| Formula | Space group | Functional | Result | experimental value |
|---|---|---|---|---|
| KRuF₆ (potassium hexafluororuthenate(V)) | R-3 | DFT-r2SCAN | computed smallest direct band-gap energy Eg,dir 2.25 eV | - |
| Ge₂N₂O | Cmc2₁ | DFT-r2SCAN | computed smallest direct band-gap energy Eg,dir 3.52 eV | - |
| Cu₂F₈Ti | P-1 | r²SCAN+U | computed smallest direct band-gap energy Eg,dir 1.82 eV | - |
| Lu(OH)3 | Cc | DFT-r2SCAN | computed smallest direct band-gap energy Eg,dir 5.08 eV | - |
| GaLuO₃ | C2/m | DFT-HSE06 | computed smallest direct band-gap energy Eg,dir 4.67 eV; crystallographic density Dx 7.46 g/cm³ | GaLuO3 (phase not stated): density 8.8 g/cm³ |
| As₂Fr₂Zr | Cmc2₁ | DFT-HSE06 | computed smallest direct band-gap energy Eg,dir 0.58 eV | - |
| AuCsNa₂S₂ | Pnnm | DFT-HSE06 | computed smallest direct band-gap energy Eg,dir 3.23 eV; crystallographic density Dx 4.15 g/cm³; signed distance to the hull of all other phases (positive above) -5 meV atom⁻¹ | - |
| Cl₅CsSn₂ | I4/mcm | r²SCAN+rVV10 | computed smallest direct band-gap energy Eg,dir 3.38 eV | - |